First-principles data

an H atom in an interstitial position near the boundary between orthorhombic HfO2(100) and amorphous SiO2 (3.5 Å into the orthorhombic HfO2 from interface 1, bonded to 1 O at charge +1, bonded to 3 Hf at charge -1, Fermi level at the VBM of orthorhombic HfO2, against H2 molecules) was studied in DFT-HSE06 (remark: one site in one model; the H stays a proton, with its electrons on the stack's own atoms; not checked against measurements), where its formation energy (charge 0) equals 2.83 eV.
atomic O adsorbed on Si-terminated tetragonal WSi2(112) precovered with 12.1 O per nm² (1.24 nm² cell) was studied in r2SCAN+rVV10//rev-vdW-DF2 (remark: the same calculation in rev-vdW-DF2 missed its lab check on clean surfaces; the surface itself rearranges; the layer rearranges into a higher form than its reference, and a lower one may exist; may include a further rebuilding of the surface), where its formation energy (against H2O(g) and H2(g)) equals -1.16 eV and its change in adsorption energy from the clean surface (positive if weaker) equals -0.09 eV.